FeF3(01-12) at its fivefold site, reaction FeCl2* + F* → Fe vacancy + FeFCl2(g) at a top Fe atom (originally bonded to 5 F), 1.33 nm² cell; RPBE//r²SCAN+rVV10 (remark: not checked against measurements; a state may be metastable); E$_{des}$(etch product): 1.05 eV
aluminum nitride, Fe-on-Al substitution, charge +1, spin 2, about C3v symmetry, nucleus: Al with 4 N at 1.87 to 1.95 Å, 3.12 Å from the atom with the most spin, mean of 3 alike; PBEsol on HSE06 geometries (remark: the isotropic part lacks core polarization); ²⁷Al Fermi contact coupling A$_{iso}$: 3.89 MHz; ²⁷Al dipolar hyperfine coupling b (A$_{∥}$ = a$_{iso}$ + 2b): 0.89 MHz
rhodium silicide [Pnma], Al-on-Rh substitution; DFT (r2SCAN) (remark: not checked against measurements); solution energy of Al relative to bulk Al and bulk Rh: 1.74 eV
(100)-oriented orthorhombic Hf$_{0.5}$Zr$_{0.5}$O$_{2}$ on amorphous SiO$_{2}$, O atom (bonded to 1 Si at 1.64 Å, 1 Hf at 2.15 Å and 1 Zr at 2.21 Å; 3.0 Å from the defect's centre; 0.1 Å into the orthorhombic Hf0.5Zr0.5O2 from the interface) at an O vacancy with added F (charge +1; 0.7 Å into the orthorhombic Hf0.5Zr0.5O2 from the interface) in a stack; PBEsol ΔSCF on HSE06 geometries (remark: atoms' shifts narrowly missed their lab check; one small model of the interface; the alloy is an ordered stand-in); O 1s core-level shift relative to the same atom in the defect-free structure: 0.32 eV; initial-state part of the defect-induced O 1s BE shift (same atom, with vs. without the defect): 0.36 eV; ΔE$_{B}$^final(O 1s), screening term only, vs. the same atom without the defect: -0.04 eV
monoclinic zirconia, pair made of a Cl-on-O substitution and H in an interstitial position, charge +1, spin 1/2, on the O site with 3 Zr at a mean 2.09 Å, about C1 symmetry, nucleus: Zr with 6 O at 2.11 to 2.27 Å and 1 Cl at 2.44 Å, with the most spin; PBEsol on HSE06 geometries (remark: hardly checked against measurements for such a metal; this charge is never the stable one; the orbital term is left out, and may be large; the isotropic part lacks core polarization); ⁹¹Zr anisotropic hyperfine coupling constant b (A∥ = a + 2b): 10.1 MHz
H-adsorbed Mo(100) (θ = 20.2 H/nm², initially adsorbate-free surface), 0.79 nm² slab cell; rev-vdW-DF2//r²SCAN+rVV10 (remark: r2SCAN+rVV10 missed its lab check on level shifts; r2SCAN+rVV10's magnetism here may be an artefact); φ: 5.50 eV; change in surface work function compared with the surface before modification: 1.14 eV
ClF$_{3}$ on the (101) surface of α-cristobalite SiO$_{2}$ carrying 4.9 F atoms per nm², coverage 0.61 × 10¹⁴ cm⁻², molecular state; r²SCAN+rVV10; shortest nonbonded distance from Cl of the adsorbed species to O of the substrate surface: 2.75 Å; largest Cl-F bond length change upon adsorption: 0.036 Å
GaAs [F-43m], Fe on Ga's site at the Ga core of the perfect 60° dislocation, Burgers vector 1/2⟨110⟩, line along ⟨110⟩, glide plane (111), core structure: glide set, with a 5/7 ring and a single period, one defect per 16.0 Å of line; DFT (r2SCAN) (remark: this method missed its lab check in Si; includes the potential of a charged line, which depends on the cell); defect–dislocation binding energy for q = -1, positive for attraction: 0.45 eV
CCCC(CF)O* → CCCC(C)O* + F* on Al/Cu-terminated θ-CuAl$_{2}$(101); rev-vdW-DF2 (remark: not checked against measurements; the surface itself rearranges); reaction energy relative to isolated adsorbed species, without coadsorbate interactions: -1.83 eV
a-In–Ga–Zn–O with cation ratio In:Ga:Zn = 2:1:3, O atom (of those within 4 Å) whose 1s level changes most at interstitial H (charge -1); LAK on r²SCAN geometries (remark: such values missed their lab check; a learned potential made the glass; some sites aren't minima in HSE06; some sites include a lasting rearrangement of the glass; most sites probably have a lower form); mean magnitude of the ¹⁷O quadrupolar coupling constant C_Q over the 3 sites coordinated by 2 In and 1 Zn: 3.53 MHz; mean magnitude of the nuclear quadrupole coupling constant C_Q of ¹⁷O over the 3 sites bonded to 1 In, 1 Ga and 1 Zn: 4.21 MHz; mean magnitude of the nuclear quadrupole coupling constant C_Q of ¹⁷O over the 3 sites bonded to 1 In, 1 Ga and 2 Zn: 3.12 MHz; mean magnitude of the ¹⁷O quadrupolar coupling constant C_Q over the 3 sites coordinated by 1 In and 3 Zn: 1.56 MHz
fluorine at the Σ27 (115)[1$\bar{1}$0] symmetric tilt grain boundary in fcc Cu, solute in place of Cu, solute density per area 3.01 nm⁻²; r²SCAN + Landauer transport (remark: this method missed its lab check on pure metals' clean boundaries; may depend on the cell's size; the solute changed the boundary's structure; may not be converged; the boundary changed form in its last relaxation); solute-induced increase in specific grain boundary resistance: 0.222 fΩ m²; RA product: 0.343 fΩ m²; R̄: 27.9 %; G/A (Landauer): 0.8141 ×10¹⁵ S/m²
monoclinic hafnium oxide, W in an interstitial position; DFT (r2SCAN) (remark: the spin is unsure; a lower state may be missing); unpaired electron count at charge -1: 1; unpaired electron count at charge -2: 0.0; on-site magnetic moment of W in the -1 charge state, integrated over the PAW sphere: 0.75 Bohr magnetons